When the (010) surface of Na2Zn(OH)4 in P21/c (ending in H over O, OH2, Na and OH) is calculated with r2SCAN, the shift of the outer H atoms toward the vacuum, relative to the slab midplane is 0.03 angstrom.

When MoBiO4F(001) in C2/m (terminated by O over Mo) is calculated with r2SCAN, the shift of the outer O atoms toward the vacuum, relative to the slab midplane is -0.24 angstrom.

We ran r2SCAN on intermetallic NdPtSn(10-10) in P-62m (terminated by Nd over Pt) and found that its shift of the outer Nd atoms toward the vacuum, relative to the slab midplane is -0.17 angstrom.

We ran r2SCAN on the (512) surface of Ca3HfZr2N6 in C2/m (ending in CaZrN2 (out of Ca3HfZr2N6) over Ca2HfZrN4 (out of Ca3HfZr2N6) and Ca3HfZr2N6) and found that its shift of the outer N atoms toward the vacuum, relative to the slab midplane is -0.20 angstrom, its shift of the outer Zr atoms toward the vacuum, relative to the slab midplane is -0.31 angstrom and its shift of the outer Ca atoms toward the vacuum, relative to the slab midplane is -0.03 angstrom.